CsW₂N₆ (No. 227) by PET-MAD-S 1.6 (machine-learned potential) -> lowest optical phonon at the zone centre (negative if imaginary) -313.2 cm⁻¹
AlB₅As₆ (No. 189) by GFN1-xTB (tight binding) -> lowest optical phonon at the zone centre (negative if imaginary) -290.9 cm⁻¹
Nb2C (P-3m1), +1% biaxial strain in the (0001) plane, other dimensions held by MACE-MPA-0 (machine-learned potential) -> lowest optical phonon at the zone centre (negative if imaginary) 146.5 cm⁻¹
Cu₂AuSn (No. 216) by PET-MAD-S 1.6 (machine-learned potential) -> lowest optical phonon at the zone centre (negative if imaginary) 77.56 cm⁻¹
germanium selenide, freestanding sheet, biaxial strain ε∥ = +0.75% by DFT-PBE -> lowest optical phonon at the zone centre (negative if imaginary) 74.23 cm⁻¹
RbYOSe (No. 25) by DFT-PBEsol -> lowest optical phonon at the zone centre (negative if imaginary) 40.13 cm⁻¹
Y₂InN₃ (No. 71) by DFT-PBE -> lowest optical phonon at the zone centre (negative if imaginary) 97.46 cm⁻¹
AuSn₃ (No. 225) by PBE+D3(BJ) -> lowest optical phonon at the zone centre (negative if imaginary) 53.79 cm⁻¹
Na2Pd3Se4 (Fddd) by PET-OMAD-S (machine-learned potential) -> lowest optical phonon at the zone centre (negative if imaginary) 23.47 cm⁻¹
LiGa₂ (No. 225) by r2SCAN+D3(BJ) -> lowest optical phonon at the zone centre (negative if imaginary) 116.2 cm⁻¹
InGaPSb (No. 25), -2.4% equibiaxial strain in (001) by DFT-PBE -> lowest optical phonon at the zone centre (negative if imaginary) 48.08 cm⁻¹
bismuth telluride, freestanding sheet, biaxial strain ε∥ = +1% by PET-OMat-S+D3(BJ) (machine-learned potential) -> lowest optical phonon at the zone centre (negative if imaginary) 37.08 cm⁻¹
1T-titanium diselenide, +1.5% biaxial strain parallel to (0001), zero out-of-plane strain by DFT (LDA) -> lowest optical phonon at the zone centre (negative if imaginary) 142.6 cm⁻¹
ScGa₂In₃N₆ (No. 8) by PET-MAD-S 1.6 (machine-learned potential) -> lowest optical phonon at the zone centre (negative if imaginary) 91.51 cm⁻¹
Al2CoCu (P4/mmm), +1.6% uniaxial strain along [110] by MACE-MPA-0 (machine-learned potential) -> lowest optical phonon at the zone centre (negative if imaginary) 125.8 cm⁻¹
Ag₃Cu₃Sn₂ (No. 25) by PET-OMat-S (machine-learned potential) -> lowest optical phonon at the zone centre (negative if imaginary) 20.58 cm⁻¹